Simulation summary

Formula & System & Theory & Remark & Result \\
\hline
amorphous Si2N2O & reaction Si-O + H2S → Si-SH + H-O of one molecule with one Si-O bond, at one 1.63 Å bond picked for a low transition state and for a low product, with the attacked Si bonded to 3 O and 1 N, and the leaving O to 2 Si at an angle of 120° to the bond & rev-vdW-DF2 on r²SCAN+rVV10 geometries & the same calculation in r2SCAN+rVV10 missed its lab check on reaction energies; a learned potential made the glass; the attacked bond doesn't fully break & energy change on reaction, starting from the free gas and the gas-free glass (negative when favoured) 0.01 eV \\
wz-Zn$_{0.67}$Mg$_{0.33}$O alloyed with S at an anion fraction of 8.33% & stress-free, one quasi-random Zn32Mg16O44S4 cell & LDA & not checked against measurements & piezoelectrically stiffened longitudinal sound velocity along the c axis 6.82 km/s \\